- Am2O5S2Ti2 (I4/mmm, No. 139): r2SCAN spectral reflectance R(λ) at 450 nm 21 %, spectral reflectance R(λ) at 550 nm 22 %, spectral reflectance R(λ) at 633 nm 19 %, spectral reflectance R(λ) at 650 nm 19 %
- Sc-Fe-Pd compound ScFePd6 (P4/mmm, No. 123): r2SCAN spectral reflectance R(λ) at 450 nm 64 %, spectral reflectance R(λ) at 550 nm 57 %, spectral reflectance R(λ) at 633 nm 51 %, spectral reflectance R(λ) at 650 nm 51 %
- Y-Sc-Ir compound Y2ScIr2 (C2/m, No. 12): r2SCAN spectral reflectance R(λ) at 450 nm 47 %, spectral reflectance R(λ) at 550 nm 51 %, spectral reflectance R(λ) at 633 nm 53 %, spectral reflectance R(λ) at 650 nm 53 %
- TiMn2B4 (titanium manganese boride) (Immm, No. 71): r2SCAN spectral reflectance R(λ) at 450 nm 49 %, spectral reflectance R(λ) at 550 nm 54 %, spectral reflectance R(λ) at 633 nm 55 %, spectral reflectance R(λ) at 650 nm 55 %
- Co-Ni compound Co7Ni (Fm-3m, No. 225): r2SCAN spectral reflectance R(λ) at 450 nm 57 %, spectral reflectance R(λ) at 550 nm 62 %, spectral reflectance R(λ) at 633 nm 64 %, spectral reflectance R(λ) at 650 nm 64 %
- La-Zn compound LaZn12 (I4/mmm, No. 139): r2SCAN spectral reflectance R(λ) at 450 nm 74 %, spectral reflectance R(λ) at 550 nm 73 %, spectral reflectance R(λ) at 633 nm 70 %, spectral reflectance R(λ) at 650 nm 69 %
- Y-Ir-Au-Zn compound Y3IrAu2Zn3 (P-62m, No. 189): r2SCAN spectral reflectance R(λ) at 450 nm 48 %, spectral reflectance R(λ) at 550 nm 52 %, spectral reflectance R(λ) at 633 nm 59 %, spectral reflectance R(λ) at 650 nm 60 %
- Ag-Au compound Ag4Au3 (C2/m, No. 12): r2SCAN spectral reflectance R(λ) at 450 nm 50 %, spectral reflectance R(λ) at 550 nm 84 %, spectral reflectance R(λ) at 633 nm 90 %, spectral reflectance R(λ) at 650 nm 91 %